Computed values

InGa5N6 (Cm, monoclinic), uniaxial strain ∥ [001]: +3% by GLLB-SC → conduction-band effective mass 0.15 mₑ
MgPb3Se2Te2 (P3m1, trigonal) by LDA (remark: doubtful) → conduction-band effective mass 0.70 mₑ
ScIn2GaO6 (R3, rhombohedral), +2% biaxial strain in (0001), no Poisson relaxation by LDA → conduction-band effective mass 0.26 mₑ
Mg2ZnO3 (C2/m, monoclinic), biaxial ε_∥ = -1%, (010) plane by PBEsol → conduction-band effective mass 0.29 mₑ
Ga4HfGeSi2O14 (Cm, monoclinic) by rSCAN → conduction-band effective mass 0.38 mₑ
InGaAl2O6 (Cm, monoclinic) by PBE → conduction-band effective mass 0.32 mₑ
AlBN2 (Cm, monoclinic) by PBE → conduction-band effective mass 0.76 mₑ
clinoenstatite (magnesium metasilicate) by PBE → conduction-band effective mass 0.42 mₑ
Ca4NSbBr2 (I-4m2, tetragonal), P = 4 GPa by optB86b-vdW → conduction-band effective mass 0.36 mₑ
zinc metagermanate (R3c, rhombohedral), fixed ZnSnO3 cell by PBE → conduction-band effective mass 0.14 mₑ
Sc4YInN6 (Pm, monoclinic) by LDA → conduction-band effective mass 0.24 mₑ
SrPbTi2O6 (P4/mmm) by rSCAN (remark: doubtful) → conduction-band effective mass 0.66 mₑ
rock-salt LiCl (Fm-3m) by PBE+D4 → conduction-band effective mass 0.46 mₑ
ordered Cd0.2Zn0.8S (R3m, rhombohedral), uniaxial strain ∥ [0001]: +1.5% by PBEsol → conduction-band effective mass 0.16 mₑ
barium zirconium silicate (P-6c2, hexagonal) by PBE (remark: doubtful) → conduction-band effective mass 0.61 mₑ
NaLiTaNbO6 (R3) by PBE → conduction-band effective mass 1.41 mₑ
InGaAl5As7 (Cm) by PBE → conduction-band effective mass 0.08 mₑ
Ti2N2O (Cc, monoclinic) by PBEsol → conduction-band effective mass 1.30 mₑ
Ba2TiSnO6 (Pmm2, orthorhombic), uniaxial strain ∥ [001]: -1.6% by r2SCAN → conduction-band effective mass 1.21 mₑ
WMo3S6Se2 (Pm, monoclinic), uniaxial strain ∥ [010]: -1% by GFN1-xTB (tight binding) (remark: doubtful: it relaxed to a cell whose proportions differ from the given one's by over 8%) → conduction-band effective mass 0.93 mₑ
Mg3SSe2 (P3m1, trigonal) by PBEsol → conduction-band effective mass 0.21 mₑ
AlB3N4 (P3m1, trigonal), biaxial ε_∥ = +2%, (11-20) plane by PBEsol → conduction-band effective mass 0.76 mₑ
ScBi2BO6 (R3, rhombohedral) by PBE → conduction-band effective mass 1.14 mₑ
InAlO3 (Imma, orthorhombic) by LAK → conduction-band effective mass 0.32 mₑ